Simulation summary

Within DFT (r2SCAN), the (0001) surface of Mn2Bi3 in R-3c (8.7 Å film) is found to have a magnetic moment of 1.50 μB per atom.

The point defect Re_Au (next to 10 Au and 2 Sn) in ζ′-Au5Sn (substitution level 1/20) was studied in DFT-PBEsol, where its average DOS within approximately ±0.4 eV of the Fermi level equals 0.400 states/eV per atom.

The (110) surface of VNi2Al3 in P4/mmm (3.9 Å film) was studied in DFT (r2SCAN), where its surface energy σ equals 1.92 J m-2.

The (001) surface plane of perovskite InCrO3 (thickness t = 7.7 Å) was studied in r²SCAN+rVV10 (remark: not the ground state), where its max. atomic spin moment ms equals 2.526 Bohr magnetons.